First-principles data

rigid-ion Morse (force field) predicts that Ba2SnTiO6 (Fm-3m) (+2% biaxial strain in the (001) plane, other dimensions held) (remark: without LO-TO splitting) has a maximum zone-center phonon frequency (no LO-TO splitting) of 748 cm^-1.

DFT-r2SCAN predicts that Pb3HfTi2O9 (P4mm) (remark: doubtful: it includes the strain energy of another functional's geometry) has a formation energy per atom of -2.67 eV atom⁻¹.

DFT-PBEsol gives FeCoB2 (P21/m) (+2.4% biaxial strain in the (010) plane) a cell volume per atom of 7.8 A^3/atom.

PBE0@PBE predicts that Ga8Se7S (P3m1) has a theoretical minimum vertical band gap of 2.151 eV.

MACE-MPA-0 (machine-learned potential) predicts that CdSiBi2 (P3m1) has a B0 of 30 GPa.

DFT-PBEsol predicts that CuAuTe (Cmcm) (remark: doubtful) has a cell parameter along the b axis of 8.998 Å and a lattice parameter c of 6.606 Å.

DFT-PBEsol gives a two-dimensional (2D) nanosheet of WMoSe2Te2 (remark: doubtful) a VBM depth below vacuum of 4.64 eV.

PET-OMAD-S (machine-learned potential) gives ZnGaAlO4 (Imma) (+1% biaxial strain in the (001) plane) an elastic strain energy of 1.526 meV per atom and an average of the two in-plane principal stresses (tension taken as positive) of 2.452 GPa.